rev-vdW-DF2 gives LiTlO (space group R-3m) an incompressibility of 34 GPa.

HSE gives GaZn5 intermetallic (space group P-3m1) (remark: doubtful: it includes the strain energy of another functional's geometry) a ΔEf of 0.1 eV per atom.

vdW-DF-C09 gives Sc9Hf2Zr intermetallic (space group Immm) a calculated band gap of 0.0 eV.

GGA-PBEsol predicts that LaSe2 (lanthanum selenide) (space group Immm) has a ΔEf of -1.7 eV per atom.

rVV10 gives SnReS4 (tin rhenium sulfide) (space group Cm) a volume of 21 A^3/atom.

GGA-PBEsol gives BaCaGe2O6 (space group Fm-3m) (remark: doubtful: the gap is so narrow that the bands may be crossed or inverted) a calculated direct gap Eg,dir of 0.015 eV.

rVV10 gives ZrTiSe4 (zirconium titanium selenide) (space group P2/m) (+1.5% biaxial strain in the (100) plane) (remark: without LO-TO splitting) a top zone-centre optical mode of 256 cm^-1.

GGA-PBEsol predicts that CoCu3 intermetallic (space group R-3m) has an elastic stiffness constant C12 of 137.1 GPa, an elastic stiffness constant C13 of 106.9 GPa, an elastic stiffness constant C33 of 314.7 GPa, an elastic stiffness constant C44 of 59.24 GPa, a largest atomic spin magnetic moment of 1.576 Bohr magnetons and a Poisson's ratio (Hill) of 0.328.

GW (G₀W₀@HSE06) predicts that ZnSc2ZrN4 (space group I-4) has a calculated direct gap Eg,dir of 4.094 eV.

GGA-PBEsol predicts that Na2PbSnCl6 (sodium lead tin chloride) (space group R3) (-3% uniaxial strain along [0001]) (remark: without LO-TO splitting) has a top zone-centre optical mode of 228 cm^-1.

BEEF-vdW gives RhIn6 intermetallic (space group P4/mmm) a D(E) averaged from about 0.2 eV below to about 0.2 eV above EF of 0.531 states/eV per atom.

SevenNet-l3i5 (machine-learned potential) predicts that SrCdO2 (strontium cadmium oxide) (space group R-3m) has a ΔEf of -1.9 eV per atom.